* O dangling bond (backed by one Si) with added H near the interface of SiO2 on Si0.5Ge0.5(001) strained to Si, z = 5.5 Å into amorphous SiO$_{2}$, with z = 0 at interface 1: DFT-HSE06 (remark: one site in one model; a lower structure may be missing; this method missed its lab check) E$_{b}$,H (positive if bound) w.r.t. interstitial H 5.4 Å into amorphous SiO$_{2}$ at E$_{F}$ = E$_{V}$(Si$_{0.5}$Ge$_{0.5}$) 3.82 eV, H dissociation energy to an interstitial site 5.4 Å into a-SiO$_{2}$, midgap E$_{F}$ of Si$_{0.5}$Ge$_{0.5}$ (positive if bound) 3.82 eV, H binding energy (positive if bound) relative to interstitial H 5.4 Å into amorphous SiO$_{2}$, Fermi level at the CBM of Si$_{0.5}$Ge$_{0.5}$ 3.22 eV